Crystal, Space group, Functional, Result
EuNiCu2, R3m, PET-OMat-S (machine-learned potential), elastic constant C44 16.57 GPa; isotropic Poisson ratio (VRH) 0.298; polycrystalline longitudinal sound velocity 3.670 km/s; polycrystalline transverse sound velocity 1.969 km/s; elastic Debye temperature θ_D 248.5 K
CuInGe2O6, R3, MACE-MPA-0 (machine-learned potential), elastic constant C44 36.93 GPa; isotropic Poisson ratio (VRH) 0.315; polycrystalline longitudinal sound velocity 5.811 km/s; polycrystalline transverse sound velocity 3.019 km/s; elastic Debye temperature θ_D 449.4 K
Al2NP, R3m, rev-vdW-DF2, elastic constant C44 51.58 GPa; isotropic Poisson ratio (VRH) 0.277; empirically estimated Vickers hardness 8.814 GPa; polycrystalline longitudinal sound velocity 8.362 km/s; polycrystalline transverse sound velocity 4.642 km/s; elastic Debye temperature θ_D 621.9 K
InAlPSb, P-4m2, PET-OMAD-S (machine-learned potential), elastic constant C44 34.49 GPa; isotropic Poisson ratio (VRH) 0.297; empirically estimated Vickers hardness 4.076 GPa; polycrystalline longitudinal sound velocity 4.537 km/s; polycrystalline transverse sound velocity 2.438 km/s; elastic Debye temperature θ_D 270.4 K